Computed values

When ordered Zn0.25Cd0.75S in #121 is calculated with DFT (PBEsol), the ΔHf is -0.68 eV atom⁻¹.

We ran MACE-MPA-0 (machine-learned potential) on SnSeTe in #24 and found that its ΔHf is -0.22 eV atom⁻¹.